Simulation summary

Al in No. 225, cleavage fracture on a (111) plane decorated with La_Al substitutional defects, 1 La per 4 primitive in-plane unit cells (planar density 3.63 × 10¹⁴ cm⁻²), electrically neutral cell, fracture plane between layers initially 2.30 Å apart / DFT-r2SCAN (remark: not checked against measurements; the guests by themselves already part the crystal) / change in rigid work of separation per La atom relative to the pure crystal: -0.42 eV / σ_max of the rigid traction–separation curve: 7.69 GPa / relative change in cohesive strength (peak traction) vs. the pure crystal: -43.5 %